DFT results

| Crystal | Space group | System | Theory | V/N [Å³/atom] |
|---|---|---|---|---|
| Zr₄NiGaN₂ | P6̄m2 | +1.5% (0001) biaxial strain | MACE-MPA-0 (machine-learned potential) | 15.7 |